Computed values

tetragonal ZrIn2Br6 (I4/m) / r2SCAN+rVV10 / calculated energy gap: 2.41 eV
monoclinic SnGeO2 (P21) / DFT-HSE06 / calculated energy gap: 2.43 eV
BaHF (Pnma) / DFT-HSE06 / calculated energy gap: 4.97 eV
orthorhombic Pt2IrZr3Y2 (Cmcm) / DFT-r2SCAN / calculated energy gap: 0.00 eV